r²SCAN+D3(BJ) run on hexagonal Hg3AsSe3SI (P63mc, No. 186), atomically thin sheet, 1 monolayer finished: m_h* (harmonic average over directions) = 0.528 m0
r²SCAN+D4 run on rhombohedral AlGaO3 (R32, No. 155), neutral aluminum-site vacancy, 40 atoms/cell finished: net spin magnetization integrated over the cell = 3 Bohr magnetons, maximum atom-resolved spin moment = 0.527 Bohr magnetons